HSE06+D3(BJ) run on C2N2O6S2 (C2/c), at 1.5 GPa finished: calculated Eg = 5.34 eV